First-principles data

F<sub>8</sub>InTa (P-1) by r2SCAN+rVV10 → enthalpy of formation -3.2 eV per atom
NaNi<sub>5</sub>O<sub>15</sub>Sr<sub>5</sub> (P1) by r2SCAN+U → enthalpy of formation -1.9 eV per atom
BaYNiO$_4$ (Pnma) by hybrid DFT (HSE06) → enthalpy of formation -2.5 eV per atom
AuBiO<sub>5</sub>S (P-1) by r2SCAN+rVV10 → enthalpy of formation -1.1 eV per atom
Mn2IrAl (I-4m2) by DFT (r2SCAN) → enthalpy of formation -0.6 eV per atom
BiIrO<sub>6</sub>Sc (P4<sub>2</sub>nm) by r2SCAN+rVV10 → enthalpy of formation -1.8 eV per atom
O<sub>6</sub>S<sub>2</sub>Sr<sub>4</sub> (P1) by DFT (r2SCAN) → enthalpy of formation -2.5 eV per atom
PtGaSi (P4/nmm) by DFT (r2SCAN) → enthalpy of formation -0.6 eV per atom
ErYO$_2$(SeO$_4$) (Cc) by r2SCAN+rVV10 → enthalpy of formation -2.6 eV per atom
NbO<sub>4</sub>Os (I4<sub>1</sub>md) by DFT (r2SCAN) → enthalpy of formation -2.0 eV per atom
PtS<sub>6</sub>SbV (P312) by r2SCAN+rVV10 → enthalpy of formation -0.6 eV per atom
LaRhB (C2/m) by DFT (r2SCAN) → enthalpy of formation -0.2 eV per atom
B<sub>3</sub>NO<sub>6</sub> (P1) by DFT (r2SCAN) → enthalpy of formation -1.9 eV per atom
Ag<sub>2</sub>NbTaTe<sub>5</sub> (P-1) by r2SCAN+rVV10 → enthalpy of formation -0.3 eV per atom
H<sub>3</sub>Mn<sub>4</sub>O<sub>8</sub> (P1) by r2SCAN+U → enthalpy of formation -1.7 eV per atom
dimolybdenum nitride (P6<sub>3</sub>/mmc) by r2SCAN+rVV10 → enthalpy of formation -0.4 eV per atom [experiment: Mo2N (phase not stated): formation enthalpy -19.5 kcal/mol (298.15 K, combustion calorimetry)]